compound  symmetry  theory  D_calc [g/cm3]  energy relative to competing phases [meV per atom]  energy of cohesion [eV/atom]
NaSn2As3  Cmc2_1, no. 36  r2SCAN+rVV10  4.67  100  3.05